- In2O3 in the amorphous state, 72 In atoms, pristine structure from quench run 5: LAK on r2SCAN geometries (remark: such values missed their lab check, which had only other elements; a learned potential made the glass) mean size of the quadrupole coupling C_Q of ¹¹⁵In (over all) 193 MHz, mean size of the quadrupole coupling C_Q of ¹¹⁵In (over the 24 bonded to 5 O) 202 MHz, mean size of the quadrupole coupling C_Q of ¹¹⁵In (over the 46 bonded to 6 O) 185 MHz
- amorphous In-Ga-Zn oxide (In:Ga:Zn = 1:1:2), defect-free: DFT (r2SCAN) (remark: such values missed their lab check, which had only other elements; a learned potential made the glass) mean size of the quadrupole coupling C_Q of ¹¹⁵In (mean over 8 quenched samples) 208 MHz, mean size of the quadrupole coupling C_Q of ¹¹⁵In (lowest of 8 quenched samples) 199 MHz, mean size of the quadrupole coupling C_Q of ¹¹⁵In (highest of 8 quenched samples) 224 MHz, scatter (1σ) of the mean size of the quadrupole coupling C_Q of ¹¹⁵In (over 8 quenched samples) 9 MHz
- amorphous phase of In-Ga-Zn-O with 3:1:1 cation stoichiometry, 42 In atoms, pristine structure from quench run 8: r2SCAN with semicore states (remark: such values missed their lab check, which had only other elements; a learned potential made the glass) mean size of the quadrupole coupling C_Q of ¹¹⁵In (over all) 212 MHz, mean size of the quadrupole coupling C_Q of ¹¹⁵In (over the 21 bonded to 5 O) 224 MHz, mean size of the quadrupole coupling C_Q of ¹¹⁵In (over the 19 bonded to 6 O) 207 MHz
- indium zinc oxide (amorphous, 1 In per 5 Zn), 12 In atoms, pristine structure from quench run 5: LAK on r2SCAN geometries (remark: such values missed their lab check, which had only other elements; a learned potential made the glass) mean size of the quadrupole coupling C_Q of ¹¹⁵In (over all) 208 MHz, mean size of the quadrupole coupling C_Q of ¹¹⁵In (over the 3 bonded to 5 O) 236 MHz, mean size of the quadrupole coupling C_Q of ¹¹⁵In (over the 7 bonded to 6 O) 184 MHz